Relaxed structures from a DFT study of interstitial H near the interface of HfO2/SiO2 on Si0.75Ge0.25(001) strained to Si

They can include metastable forms and reference structures, such as a clean host or a free molecule. Learned potentials proposed many of the starting structures, and made any amorphous part.

A periodic cell (Ge22H5Hf33O130Si100, net moment 1 μB), relaxed in r2SCAN:
290
Lattice="10.8885 0 0 0 10.8885 0 1.0626 -0.3853 38.1647" pbc="T T T"
O 2.832 2.77 0.079
O 8.299 8.14 0.126
Si 4.038 3.866 0.222
Si 9.466 9.274 0.199
Si 1.584 1.752 0.327
Si 1.987 7.061 0.293
Si 4.057 9.393 0.275
Si 7.194 6.984 0.399
Si 7.492 1.806 0.486
Si 9.132 3.576 0.482
Ge 2.816 0.06 1.538
Si 0.232 8.141 1.496
Si 8.504 0.055 1.633
Si 5.666 2.778 1.605
Si 3.06 5.51 1.635
Ge 5.575 8.184 1.624
Ge 8.292 5.394 1.73
Ge 0.055 2.758 1.761
Si 4.281 1.38 2.933
Ge 1.545 4.217 2.99
Si 9.796 6.795 2.957
Si 1.507 9.526 2.965
Ge 7.006 9.618 2.962
Si 6.903 4.095 3.129
Si 4.323 6.81 3.105
Si 9.754 1.298 3.171
Ge 2.918 2.741 4.349
Ge 8.387 8.164 4.34
Si 5.599 0.046 4.366
Si 8.331 2.717 4.421
Si 0.189 5.512 4.427
Si 2.898 8.204 4.362
Si 0.244 -0.042 4.464
Si 5.636 5.475 4.508
Si 6.959 1.372 5.748
Si 1.552 6.859 5.747
Si 1.573 1.374 5.794
Si 4.243 4.108 5.778
Si 9.72 4.1 5.769
Si 7.026 6.835 5.814
Si 9.723 9.524 5.768
Si 4.271 9.553 5.758
Ge 8.339 0.008 7.131
Ge 5.593 2.718 7.141
Si 11.081 2.737 7.149
Si 2.949 0.047 7.153
Ge 2.89 5.487 7.151
Si 8.394 5.476 7.158
Si 5.642 8.201 7.154
Ge 11.052 8.151 7.161
Si 9.719 1.377 8.518
Si 1.526 4.111 8.536
Ge 6.984 4.125 8.527
Si 4.299 6.829 8.532
Ge 1.549 9.577 8.528
Si 4.271 1.368 8.581
Si 9.703 6.802 8.588
Si 6.989 9.54 8.556
Si 5.666 0.021 9.934
Si 11.019 0.008 9.902
Ge 8.336 2.703 9.94
Si 2.926 2.797 9.888
Si 11.072 5.448 9.935
Si 5.62 5.479 9.925
Ge 2.938 8.182 9.937
Si 8.344 8.189 9.934
Si 1.53 1.404 11.126
Si 4.295 4.123 11.325
Si 9.683 4.113 11.276
Si 1.536 6.815 11.301
Si 6.96 6.838 11.283
Si 9.678 9.547 11.345
Si 4.336 9.555 11.295
Si 6.976 1.344 11.387
Ge 2.936 0.122 12.506
Ge 11.022 2.651 12.546
Si 5.639 2.746 12.741
Si 2.952 5.535 12.65
Ge 8.324 5.488 12.678
Si 11.088 8.191 12.676
Si 8.301 -0.035 12.787
Ge 5.646 8.178 12.759
Ge 1.539 4.08 13.855
Si 1.624 9.618 13.878
Si 9.726 1.312 14.065
Si 4.266 1.358 14.065
Si 6.971 4.113 14.129
Si 9.731 6.861 14.068
Ge 6.999 9.52 14.362
Si 3.975 6.75 14.454
Si 2.615 2.524 15.224
Si 10.897 5.213 15.221
Si 0.514 0.193 15.304
Si 8.677 2.976 15.308
Si 3.248 8.847 15.372
Si 5.044 10.466 15.407
Si 5.843 5.737 15.459
H 3.034 6.076 15.462
Si 8.246 7.84 15.628
O 1.536 1.399 15.731
O 9.791 4.101 15.778
O 7.058 6.752 15.854
H 0.754 5.812 16.344
O 8.124 2.224 16.649
O 3.054 3.308 16.576
O 11.151 10.276 16.719
H 5.297 0.019 16.809
O 2.459 8.723 16.838
O 5.214 5.342 16.906
O 8.878 8.061 17.133
Si 1.24 9.393 17.691
Si 2.586 3.383 18.122
Si 7.864 2.681 18.179
O 6.452 3.468 18.184
O 1.062 3.977 18.233
O 10.021 5.901 18.181
Si 5.326 4.615 18.325
Si 9.774 7.492 18.371
O 11.201 8.253 18.37
O 9.229 3.448 18.65
O 2.671 1.902 18.742
O 3.815 4.22 18.802
Si 10.497 4.478 18.817
O 1.91 10.278 18.867
O 7.533 1.409 19.093
O 5.947 5.567 19.48
Si 2.048 0.773 19.697
O 9.004 7.737 19.808
O 11.44 1.308 20.068
O 6.681 10.036 20.152
Si 7.55 0.509 20.42
O 10.723 4.709 20.391
O 9.139 0.219 20.661
O 2.918 0.577 21.039
Si 6.39 5.166 20.988
Si 10.397 1.024 21.243
O 7.834 4.506 21.255
Si 9.197 7.979 21.404
Hf 6.002 8.773 21.482
O 5.283 4.133 21.611
O 6.388 6.638 21.693
O 7.06 1.206 21.787
O 3.255 5.74 21.833
O 10.366 8.939 21.773
Hf 9.72 4.45 22.005
O 4.149 8.212 22.05
O 10.03 2.402 22.093
O 9.322 6.563 22.248
O 7.858 8.553 22.234
O 2.841 3.13 22.337
O 1.551 7.679 22.321
Si 3.886 4.346 22.362
O 11.078 0.273 22.51
Si 3.014 7.167 22.54
O 5.401 10.255 22.736
Hf 3.135 1.021 22.953
O 11.295 4.807 23.318
Hf 0.699 9.219 23.299
Hf 7.585 6.621 23.509
O 2.593 9.938 23.454
Hf 6.575 0.839 23.683
O 4.895 1.938 23.739
O 1.592 1.803 23.919
O 3.84 4.58 24.021
O 6.47 4.991 23.988
Hf 10.436 1.525 24.137
O 8.861 4.85 24.123
O 8.406 1.96 24.17
O 3.349 7.189 24.214
O 5.881 7.601 24.212
Hf 1.844 3.817 24.346
Hf 4.442 9.18 24.291
O 11.466 7.812 24.832
Hf 10.431 6.018 24.906
O 10.634 10.581 24.9
O 8.736 7.44 24.959
O 6.22 10.138 25.049
O 3.713 0.323 25.224
Hf 7.501 3.588 25.179
Hf 5.039 5.907 25.151
O 10.993 3.064 25.428
O 1.38 5.465 25.641
O 6.574 1.659 25.702
Hf 4.537 2.184 25.88
O 2.714 2.998 26.072
O 5.586 3.996 26.099
Hf 2.159 7.303 26.179
O 3.716 8.76 26.195
O 6.7 6.257 26.488
O 3.761 6.009 26.676
O 8.6 9.753 26.686
O 9.787 5.978 26.779
Hf 6.817 -0.259 26.914
O 1.45 0.759 27.012
Hf 8.296 7.572 26.952
O 1.28 9.104 27.035
Hf 10.519 10.401 26.955
O 7.994 3.741 27.07
Hf 3.017 10.461 27.068
O 9.918 1.435 27.191
Hf 0.936 2.699 27.325
O 4.686 0.88 27.515
O 6.488 8.804 27.717
Hf 6.506 4.9 28.056
O 1.946 6.89 28.238
O 9.971 7.931 28.185
O 7.26 1.118 28.349
O 10.385 3.895 28.367
Hf 8.872 2.476 28.538
O 2.234 3.777 28.486
O 4.899 3.659 28.621
Hf 3.379 5.454 28.659
O 8.019 6.157 28.714
Hf 9.951 5.836 28.916
O 5.222 6.375 29.012
O 2.766 9.707 29.031
O 10.615 10.319 29.037
Hf 0.831 8.495 29.142
Hf 5.591 1.865 29.362
O 0.917 1.851 29.508
Hf 5.758 8.315 29.548
O 7.294 3.451 29.563
O 5.405 10.472 29.822
O 3.722 1.493 30.056
O 11.064 6.919 30.277
O 9.271 1.864 30.435
Hf 2.349 2.953 30.363
O 2.899 5.097 30.545
O 7.376 8.191 30.524
Hf 10.892 0.473 30.747
Hf 3.603 10.349 30.682
O 9.528 4.652 30.895
O 4.396 8.456 31.049
O 0.91 9.345 31.05
O 5.842 2.49 31.396
Hf 7.92 3.226 31.553
O 1.939 0.842 31.76
O 1.043 3.672 31.813
Si 10.565 4.488 32.114
Si 7.7 8.388 32.094
O 3.49 3.362 32.233
O 7.061 4.913 32.224
Hf 11.153 7.852 32.301
O 9.87 0.076 32.437
O 2.38 7.196 32.419
O 9.16 7.825 32.362
O 7.451 9.935 32.467
Hf 2.502 5.168 32.618
Si 4.822 2.584 32.671
O 7.794 1.688 32.787
O 11.221 5.797 32.784
O 6.487 7.574 32.907
O 3.201 9.821 32.86
O 4.253 1.099 33.041
Si 8.396 0.229 33.078
Si 2.738 0.46 33.148
O 4.71 5.926 33.095
Hf 4.042 7.935 33.117
O 9.739 3.57 33.209
Si 6.36 5.921 33.239
O 5.43 3.306 34.003
O 11.185 8.709 34.09
O 1.911 0.766 34.464
O 2.424 5.172 34.58
O 8.247 0.046 34.702
O 7.17 5.822 34.653
Si 9.96 3.418 34.871
O 3.402 7.587 34.974
O 11.488 2.87 35.206
O 8.768 2.491 35.411
O 9.622 4.898 35.413
O 9.244 7.454 35.393
O 3.471 2.53 35.478
Si 5.098 2.784 35.529
Si 10.743 8.124 35.519
Si 1.938 1.95 35.581
Si 8.473 6.045 35.609
Si 2.423 6.426 35.599
Si 7.787 1.222 35.709
O 6.174 1.549 35.664
O 11.804 6.959 35.88
O 5.432 3.78 36.779
O 10.801 9.2 36.767
O 1.841 1.262 37.045
O 2.83 5.852 37.069
O 7.858 5.971 37.111
O 8.108 0.758 37.213
H 5.772 9.581 37.233
H 10.695 3.629 37.33
O 4.003 7.911 37.966

A periodic cell (Ge22H5Hf33O130Si100, net moment 1 μB), relaxed in r2SCAN:
290
Lattice="10.8885 0 0 0 10.8885 0 1.0626 -0.3853 38.1647" pbc="T T T"
O 2.855 2.779 0.08
O 8.326 8.147 0.125
Si 4.061 3.877 0.213
Si 9.489 9.284 0.189
Si 1.607 1.762 0.323
Si 2.012 7.07 0.285
Si 4.086 9.402 0.262
Si 7.219 6.992 0.393
Si 7.517 1.814 0.477
Si 9.161 3.584 0.472
Ge 2.846 0.069 1.529
Si 0.261 8.155 1.489
Si 8.532 0.066 1.627
Si 5.694 2.791 1.597
Si 3.085 5.521 1.631
Ge 5.604 8.198 1.619
Ge 8.324 5.401 1.721
Ge 0.082 2.772 1.759
Si 4.312 1.389 2.922
Si 9.827 6.803 2.946
Ge 1.574 4.227 2.987
Si 1.537 9.537 2.955
Ge 7.036 9.629 2.957
Si 6.935 4.106 3.12
Si 4.351 6.824 3.095
Si 9.782 1.309 3.164
Ge 2.953 2.751 4.346
Ge 8.42 8.173 4.336
Si 5.63 0.058 4.364
Si 8.363 2.729 4.418
Si 0.218 5.524 4.427
Si 2.928 8.217 4.358
Si 0.278 -0.029 4.455
Si 5.67 5.491 4.494
Si 6.994 1.383 5.741
Si 1.586 6.871 5.742
Si 1.607 1.383 5.787
Si 4.284 4.124 5.763
Si 9.752 4.111 5.768
Si 7.057 6.844 5.807
Si 9.761 9.535 5.753
Si 4.301 9.565 5.755
Ge 8.377 0.015 7.124
Si 0.232 2.748 7.147
Ge 5.633 2.738 7.135
Ge 2.934 5.499 7.145
Si 2.983 0.061 7.158
Si 8.423 5.487 7.16
Si 5.674 8.209 7.152
Ge 11.086 8.169 7.16
Si 9.759 1.381 8.508
Si 1.577 4.12 8.524
Ge 7.018 4.134 8.534
Si 4.336 6.837 8.534
Si 7.026 9.549 8.542
Ge 1.585 9.588 8.531
Si 4.31 1.395 8.57
Si 9.736 6.819 8.577
Si 5.711 0.05 9.909
Si 11.052 0.019 9.919
Ge 8.383 2.702 9.947
Si 2.971 2.816 9.9
Si 5.649 5.482 9.948
Si 11.126 5.469 9.909
Si 8.373 8.199 9.933
Ge 2.974 8.194 9.953
Si 1.577 1.414 11.13
Si 9.756 4.124 11.233
Si 1.565 6.82 11.309
Si 7.008 6.843 11.279
Si 4.397 9.586 11.26
Si 7.019 1.342 11.386
Si 4.329 4.129 11.366
Si 9.704 9.554 11.351
Ge 2.99 0.131 12.521
Ge 11.083 2.685 12.564
Ge 8.398 5.47 12.656
Si 2.984 5.568 12.696
Ge 5.682 8.21 12.735
Si 11.096 8.185 12.687
Si 8.338 -0.033 12.815
Si 5.713 2.748 12.758
Ge 1.592 4.104 13.894
Si 1.651 9.613 13.853
Si 9.775 1.333 14.055
Si 4.324 1.367 14.08
Si 7.064 4.136 14.098
Si 9.736 6.846 14.081
Si 4.239 6.947 14.158
Ge 7.023 9.493 14.357
H 4.643 4.349 15.086
Si 0.563 0.204 15.284
Si 2.681 2.546 15.255
Si 8.72 2.99 15.319
Si 10.932 5.222 15.25
Si 3.244 8.784 15.345
Si 5.61 5.545 15.428
Si 5.053 10.432 15.401
Si 8.128 7.693 15.628
O 1.597 1.393 15.703
O 9.849 4.093 15.812
O 6.959 6.603 15.765
H 0.804 5.835 16.359
O 8.137 2.232 16.646
O 3.039 3.287 16.645
O 11.18 10.275 16.682
H 5.308 -0.034 16.808
O 2.437 8.649 16.805
O 5.099 5.582 17.015
O 8.786 7.972 17.119
Si 1.235 9.361 17.66
O 6.428 3.578 18.042
Si 7.807 2.736 18.152
Si 2.576 3.365 18.184
O 10.025 5.885 18.168
O 1.042 3.944 18.276
Si 5.276 4.694 18.321
Si 9.728 7.466 18.347
O 11.14 8.26 18.325
O 9.185 3.46 18.666
O 2.669 1.881 18.796
Si 10.474 4.466 18.826
O 1.918 10.241 18.837
O 3.801 4.211 18.857
O 7.406 1.506 19.106
O 5.933 5.559 19.525
Si 2.031 0.723 19.702
O 8.973 7.71 19.794
O 11.419 1.247 20.062
O 6.633 10.07 20.14
Si 7.487 0.556 20.4
O 10.692 4.721 20.398
O 9.081 0.261 20.605
Si 6.368 5.158 21.023
O 2.881 0.521 21.058
Si 10.352 1.016 21.227
O 7.812 4.504 21.294
Si 9.18 7.97 21.386
Hf 5.986 8.781 21.464
O 5.271 4.117 21.645
O 6.364 6.637 21.721
O 10.359 8.928 21.729
O 7.026 1.222 21.793
O 3.243 5.731 21.84
Hf 9.701 4.446 22.012
O 10.014 2.401 22.077
O 4.14 8.208 22.067
O 7.841 8.56 22.212
O 2.822 3.117 22.343
O 9.305 6.568 22.256
O 1.539 7.672 22.315
Si 3.867 4.335 22.374
O 10.997 0.253 22.509
Si 3.001 7.159 22.542
O 5.387 10.249 22.734
Hf 3.117 1.006 22.96
O 11.278 4.803 23.323
Hf 0.672 9.207 23.282
Hf 7.567 6.62 23.512
O 2.561 9.928 23.462
Hf 6.557 0.838 23.684
O 4.877 1.934 23.745
O 1.561 1.786 23.904
O 3.817 4.57 24.032
O 6.455 4.988 23.998
Hf 10.409 1.512 24.13
O 8.845 4.85 24.133
O 8.385 1.962 24.166
O 3.331 7.178 24.217
O 5.866 7.595 24.234
Hf 1.821 3.803 24.345
Hf 4.428 9.167 24.285
O 11.45 7.807 24.823
Hf 10.415 6.016 24.907
O 10.614 10.573 24.903
O 8.72 7.443 24.963
O 6.199 10.135 25.05
O 3.692 0.319 25.217
Hf 7.486 3.586 25.182
Hf 5.022 5.901 25.156
O 10.976 3.053 25.427
O 1.362 5.458 25.644
O 6.56 1.655 25.705
Hf 4.523 2.181 25.876
O 2.695 2.985 26.07
O 5.57 3.99 26.107
Hf 2.141 7.298 26.173
O 3.699 8.754 26.19
O 6.686 6.25 26.496
O 3.744 6.006 26.679
O 8.581 9.752 26.69
O 9.772 5.976 26.781
Hf 6.797 -0.262 26.913
O 1.433 0.753 27.015
Hf 8.279 7.569 26.952
O 1.263 9.098 27.031
Hf 10.502 10.395 26.953
O 7.98 3.736 27.074
Hf 3.002 10.455 27.059
O 9.903 1.429 27.194
Hf 0.921 2.693 27.322
O 4.672 0.873 27.511
O 6.471 8.799 27.716
Hf 6.494 4.896 28.062
O 1.927 6.885 28.237
O 9.957 7.931 28.184
O 7.246 1.113 28.351
O 10.372 3.891 28.367
Hf 8.859 2.472 28.537
O 2.222 3.774 28.484
O 4.885 3.654 28.631
Hf 3.363 5.454 28.658
O 8.007 6.152 28.721
Hf 9.939 5.834 28.913
O 5.208 6.371 29.016
O 2.756 9.699 29.023
O 10.604 10.315 29.04
Hf 0.82 8.493 29.137
Hf 5.58 1.859 29.362
O 0.91 1.848 29.512
Hf 5.75 8.312 29.547
O 7.283 3.447 29.566
O 5.39 10.465 29.821
O 3.712 1.486 30.059
O 11.052 6.92 30.277
O 9.261 1.859 30.435
Hf 2.343 2.951 30.36
O 2.886 5.096 30.546
O 7.37 8.195 30.523
Hf 10.885 0.471 30.745
Hf 3.585 10.341 30.676
O 9.524 4.646 30.897
O 4.385 8.45 31.047
O 0.915 9.343 31.047
O 5.839 2.48 31.397
Hf 7.915 3.222 31.551
O 1.934 0.837 31.765
O 1.041 3.667 31.815
Si 10.563 4.484 32.113
Si 7.697 8.39 32.092
O 3.49 3.362 32.231
O 7.06 4.91 32.225
Hf 11.151 7.848 32.293
O 9.868 0.073 32.439
O 2.378 7.192 32.42
O 9.157 7.829 32.363
O 7.446 9.936 32.471
Hf 2.498 5.164 32.616
Si 4.82 2.581 32.67
O 7.793 1.689 32.795
O 11.219 5.793 32.782
O 6.485 7.573 32.905
O 3.201 9.819 32.862
Si 8.394 0.228 33.08
Si 2.738 0.457 33.15
O 4.25 1.101 33.052
O 4.711 5.924 33.098
Hf 4.042 7.933 33.112
O 9.741 3.567 33.213
Si 6.361 5.921 33.239
O 5.435 3.305 33.999
O 11.194 8.707 34.084
O 1.916 0.765 34.469
O 2.423 5.173 34.582
O 8.25 0.045 34.705
O 7.177 5.825 34.652
Si 9.967 3.42 34.871
O 3.404 7.59 34.974
O 11.496 2.872 35.208
O 8.778 2.491 35.418
O 9.628 4.899 35.414
O 9.252 7.458 35.392
O 3.479 2.536 35.482
Si 5.106 2.788 35.524
Si 10.752 8.126 35.513
Si 1.947 1.954 35.58
Si 8.481 6.049 35.604
Si 2.428 6.428 35.595
Si 7.794 1.224 35.709
O 6.182 1.554 35.67
O 11.81 6.961 35.886
O 5.445 3.791 36.771
O 10.814 9.209 36.757
O 1.856 1.27 37.048
O 2.844 5.858 37.066
O 7.871 5.979 37.11
O 8.119 0.759 37.214
H 5.799 9.587 37.218
H 10.729 3.639 37.324
O 4.036 7.915 37.959

A periodic cell (Ge22H5Hf33O130Si100, charge -1), relaxed in r2SCAN:
290
Lattice="10.8885 0 0 0 10.8885 0 1.0626 -0.3853 38.1647" pbc="T T T"
O 2.841 2.763 0.057
O 8.311 8.133 0.107
Si 4.044 3.863 0.226
Si 9.473 9.272 0.205
Si 1.593 1.749 0.33
Si 1.995 7.061 0.301
Si 4.067 9.388 0.281
Si 7.203 6.983 0.405
Si 7.498 1.803 0.494
Si 9.139 3.571 0.487
Ge 2.825 0.056 1.542
Si 0.241 8.141 1.503
Si 8.51 0.05 1.639
Si 5.672 2.775 1.609
Si 3.066 5.505 1.639
Ge 5.587 8.184 1.632
Ge 8.302 5.392 1.733
Ge 0.066 2.757 1.764
Si 4.291 1.377 2.941
Ge 1.556 4.211 3
Si 9.806 6.791 2.966
Si 1.518 9.523 2.974
Ge 7.019 9.613 2.977
Si 6.913 4.092 3.133
Si 4.333 6.805 3.109
Si 9.766 1.293 3.175
Si 5.611 0.043 4.375
Ge 2.929 2.735 4.362
Si 8.343 2.714 4.426
Si 0.202 5.509 4.436
Si 2.909 8.197 4.37
Ge 8.401 8.159 4.357
Si 0.257 -0.044 4.474
Si 5.648 5.473 4.513
Si 1.589 1.365 5.811
Si 6.974 1.37 5.756
Si 4.255 4.108 5.787
Si 9.733 4.096 5.777
Si 7.038 6.826 5.83
Si 1.563 6.856 5.761
Si 4.284 9.545 5.766
Si 9.742 9.52 5.782
Ge 8.355 0.005 7.142
Ge 5.608 2.72 7.145
Si 2.964 0.03 7.168
Si 0.207 2.736 7.16
Ge 2.904 5.484 7.167
Si 8.416 5.474 7.173
Ge 11.068 8.15 7.183
Si 5.653 8.194 7.169
Si 9.737 1.373 8.531
Ge 7.001 4.123 8.535
Si 4.291 1.361 8.579
Si 1.528 4.115 8.551
Si 4.306 6.832 8.552
Si 9.73 6.791 8.613
Si 7.007 9.534 8.566
Ge 1.58 9.554 8.562
Si 5.693 0.029 9.936
Si 11.038 -0.001 9.914
Si 2.942 2.79 9.875
Si 5.628 5.472 9.929
Si 8.36 8.182 9.95
Ge 8.35 2.697 9.95
Si 11.128 5.48 9.978
Ge 2.93 8.134 9.998
Si 1.554 1.399 11.13
Si 4.323 4.084 11.311
Si 9.699 4.128 11.261
Si 6.972 6.833 11.294
Si 4.36 9.562 11.275
Si 7.008 1.332 11.411
Si 1.661 6.692 11.441
Si 9.714 9.527 11.363
Ge 2.96 0.113 12.511
Ge 11.025 2.655 12.523
Ge 8.338 5.481 12.69
Si 11.135 8.146 12.655
Si 8.352 -0.036 12.802
Si 5.66 2.746 12.755
Ge 5.669 8.212 12.751
Si 3.192 5.315 12.965
Ge 1.477 4.045 13.909
H 4.173 4.372 13.928
Si 1.631 9.602 13.871
Si 9.76 1.33 14.076
Si 4.275 1.373 14.064
Si 6.963 4.126 14.146
Si 9.735 6.877 14.071
Si 4.245 6.984 14.24
Ge 7.024 9.539 14.359
Si 2.607 2.505 15.233
Si 10.869 5.223 15.237
Si 0.541 0.178 15.305
Si 8.681 2.994 15.309
Si 5.847 5.787 15.446
Si 3.26 8.833 15.36
Si 5.052 10.477 15.4
Si 8.246 7.845 15.631
O 1.596 1.331 15.795
O 9.767 4.127 15.844
O 7.095 6.737 15.946
H 0.768 5.822 16.338
O 3.058 3.299 16.587
O 8.132 2.218 16.652
O 11.156 10.233 16.709
H 5.311 0.035 16.801
O 2.475 8.676 16.838
O 5.129 5.39 16.868
O 8.909 8.101 17.131
Si 1.26 9.369 17.674
Si 2.582 3.39 18.119
O 6.446 3.529 18.127
Si 7.843 2.713 18.156
O 1.051 3.973 18.24
O 10.015 5.915 18.183
Si 5.296 4.655 18.276
Si 9.785 7.51 18.36
O 11.223 8.25 18.402
O 9.207 3.464 18.667
O 2.678 1.923 18.777
O 3.804 4.242 18.803
Si 10.485 4.486 18.799
O 1.932 10.278 18.844
O 7.477 1.471 19.108
O 5.924 5.591 19.455
Si 2.045 0.766 19.68
O 9.001 7.747 19.802
O 11.431 1.288 20.055
O 6.658 10.065 20.146
Si 7.524 0.542 20.408
O 10.712 4.721 20.381
O 9.112 0.24 20.641
O 2.899 0.567 21.04
Si 6.366 5.184 20.956
Si 10.38 1.029 21.224
O 7.811 4.533 21.248
Si 9.182 7.986 21.392
Hf 5.986 8.786 21.459
O 5.267 4.149 21.595
O 6.36 6.65 21.68
O 7.047 1.218 21.793
O 3.233 5.752 21.828
O 10.34 8.953 21.782
Hf 9.703 4.459 21.977
O 10.016 2.41 22.076
O 4.135 8.225 22.062
O 9.311 6.574 22.247
O 7.835 8.557 22.219
O 2.829 3.138 22.328
Si 3.871 4.357 22.347
O 1.534 7.693 22.318
O 11.052 0.282 22.501
Si 2.996 7.178 22.536
O 5.389 10.261 22.731
Hf 3.122 1.027 22.939
O 11.275 4.808 23.308
Hf 0.681 9.232 23.294
Hf 7.564 6.62 23.488
O 2.577 9.949 23.457
Hf 6.561 0.844 23.679
O 4.882 1.944 23.736
O 1.578 1.81 23.906
O 3.826 4.589 24.009
O 6.452 4.992 23.983
Hf 10.421 1.536 24.117
O 8.842 4.855 24.118
O 8.392 1.969 24.167
O 3.328 7.194 24.212
O 5.865 7.599 24.212
Hf 1.83 3.824 24.332
Hf 4.43 9.181 24.28
O 11.446 7.823 24.827
Hf 10.413 6.026 24.889
O 8.711 7.442 24.946
O 10.62 10.596 24.895
O 6.208 10.139 25.045
Hf 5.023 5.91 25.145
O 3.703 0.328 25.225
Hf 7.488 3.595 25.171
O 10.982 3.067 25.421
O 1.362 5.473 25.628
O 6.562 1.662 25.699
Hf 4.524 2.187 25.873
O 2.702 3.005 26.061
O 5.573 4 26.097
Hf 2.142 7.308 26.169
O 3.702 8.763 26.188
O 6.684 6.262 26.487
O 3.743 6.012 26.669
O 8.589 9.76 26.68
O 9.773 5.987 26.767
Hf 6.806 -0.251 26.907
Hf 8.283 7.575 26.939
Hf 10.508 10.409 26.948
O 1.442 0.765 27.009
O 1.268 9.111 27.029
O 7.982 3.746 27.065
Hf 3.008 10.464 27.062
O 9.91 1.441 27.192
Hf 0.926 2.705 27.314
O 4.678 0.885 27.512
O 6.475 8.812 27.712
Hf 6.495 4.904 28.051
O 1.932 6.895 28.231
O 9.959 7.937 28.177
O 7.252 1.124 28.345
O 10.376 3.904 28.358
Hf 8.863 2.485 28.534
O 2.225 3.783 28.478
O 4.889 3.664 28.621
Hf 3.366 5.462 28.653
O 8.009 6.161 28.708
Hf 9.941 5.845 28.907
O 5.21 6.382 29.006
O 2.758 9.711 29.028
O 10.605 10.324 29.032
Hf 0.819 8.501 29.137
Hf 5.584 1.87 29.36
O 0.91 1.858 29.504
Hf 5.75 8.321 29.544
O 7.286 3.458 29.56
O 5.398 10.479 29.82
O 3.713 1.498 30.05
O 11.054 6.925 30.269
O 9.264 1.87 30.428
Hf 2.342 2.96 30.357
O 2.889 5.102 30.538
O 7.367 8.196 30.519
Hf 10.886 0.479 30.742
Hf 3.594 10.354 30.679
O 9.523 4.656 30.888
O 4.388 8.461 31.043
O 0.901 9.349 31.045
O 5.835 2.495 31.392
Hf 7.914 3.232 31.552
O 1.932 0.844 31.755
O 1.038 3.675 31.808
Si 10.559 4.491 32.109
Si 7.695 8.392 32.09
O 3.485 3.367 32.226
O 7.056 4.92 32.22
Hf 11.149 7.857 32.302
O 9.865 0.083 32.431
O 2.376 7.2 32.413
O 9.155 7.829 32.352
O 7.448 9.939 32.462
Hf 2.496 5.171 32.618
Si 4.817 2.589 32.669
O 7.787 1.691 32.777
O 11.217 5.8 32.776
O 6.483 7.579 32.904
O 3.194 9.824 32.854
O 4.247 1.101 33.028
Si 8.391 0.234 33.077
Si 2.732 0.463 33.145
O 4.708 5.931 33.09
Hf 4.036 7.938 33.118
O 9.733 3.573 33.203
Si 6.358 5.925 33.24
O 5.427 3.307 33.998
O 11.177 8.715 34.085
O 1.907 0.769 34.459
O 2.425 5.179 34.575
O 7.169 5.827 34.65
O 8.243 0.05 34.697
Si 9.959 3.421 34.871
O 3.397 7.591 34.968
O 11.489 2.873 35.194
O 8.765 2.492 35.399
O 9.62 4.903 35.403
O 9.241 7.458 35.382
O 3.47 2.533 35.462
Si 5.097 2.787 35.531
Si 10.738 8.128 35.52
Si 1.938 1.952 35.583
Si 8.472 6.05 35.613
Si 2.421 6.429 35.602
Si 7.786 1.224 35.713
O 6.173 1.549 35.654
O 11.799 6.958 35.862
O 5.435 3.783 36.774
O 10.806 9.201 36.764
O 1.846 1.263 37.041
O 2.827 5.858 37.067
O 7.859 5.973 37.11
O 8.114 0.762 37.211
H 5.778 9.574 37.234
H 10.689 3.612 37.325
O 4.018 7.903 37.961
